First-principles data

[DFT (PBEsol)] CsCoS2 in Immm (remark: without LO-TO splitting): maximum zone-center phonon frequency (no LO-TO splitting) = 422 cm⁻¹
[HSE06+D3] PbBrI in R-3m, +2% biaxial strain in the (0001) plane: calculated band gap = 2.91 eV
[hybrid DFT (HSE06)] CdLu3N in Pm-3m: minimum optical phonon frequency ω_min at the Γ point (imaginary modes negative) = 85.55 cm⁻¹
[DFT (PBEsol)] Pb2CdSnTe4 in R3m, -1% uniaxial strain along [0001]: minimum optical phonon frequency ω_min at the Γ point (imaginary modes negative) = 43.87 cm⁻¹
[PET-OMAD-S (machine-learned potential)] In2Al2N3As in Pmm2: minimum optical phonon frequency ω_min at the Γ point (imaginary modes negative) = 74.36 cm⁻¹
[PET-OMat-S (machine-learned potential)] ScAu4 in I4/m: atomic volume = 18.1 Å³/atom
[DFT (r2SCAN)] TiNbPd2 in P4/mmm: atomic volume = 15.7 Å³/atom
[Stillinger-Weber (force field)] ZnHg3Se2Te2 in Cmm2: atomic volume = 29.4 Å³/atom